First-principles data

Calculations on SnP (P63/mmc, No. 194) (initially NiAs-type) with r2SCAN (remark: doubtful: it includes the strain energy of another functional's geometry) yield an E_form of 0.07 eV per atom.
Calculations on LaSn2Pb (P4/mmm, No. 123) with PBEsol (remark: doubtful: it includes the strain energy of another functional's geometry) yield an E_form of -0.58 eV per atom.